Computed values

Compound & Space group & Theory & Result \\
\hline
Sr$_3$FeO$_4$F & I4/mcm & r2SCAN+U shifted to the HSE06 gap & threshold energy for direct absorption of 1 per micrometer 4.59 eV; calculated onset–gap separation (E$_{onset}$ − E$_{gap}$) 0.13 eV; threshold energy for direct absorption of 10 per micrometer 5.19 eV; direct absorption coefficient at 589 nm 0.00 per μm; ideal PCE at 0.5 μm absorber thickness (direct transitions only) 0.0 % \\
C32H22Cd2N6O14 & P-1 & hybrid DFT (HSE06) & calculated lowest direct bandgap 3.38 eV; calculated E$_g$^SOC 3.38 eV \\
Tl$_3$PmY$_2$S$_6$ & C2/m & r2SCAN+rVV10 & Tl 6s PDOS per atom integrated over occupied states 1.9; occupied Tl 6s band center relative to the valence band maximum -4.56 eV; Tl 6p PDOS per atom integrated over occupied states 0.9; Pm 5d PDOS per atom integrated over occupied states 1.8; Y 4d PDOS per atom integrated over occupied states 1.7; S 3p PDOS per atom integrated over occupied states 4.7 \\
NiInSn$_3$ & C2/m & DFT (r2SCAN) & density of states at the Fermi energy including spin-orbit interaction 0.31 per eV per atom \\